- Si (110) covered by Zr2Rh: r²SCAN interface energy per unit area -0.41 J/m2
- Re (0001)–paratellurite-structured TeO2 (101) interface: r2SCAN+rVV10 (remark: this method failed its lab check) interfacial cleavage energy 1.48 J/m2, metal–substrate work of adhesion W_a (not exceeding 2σ_metal) 1.48 J/m2, Young contact angle θ_Y 123 °